LiInCu4 (F-43m) was studied in r2SCAN, where its density of states within about 0.2 eV of the Fermi level equals 0.415 states/eV per atom.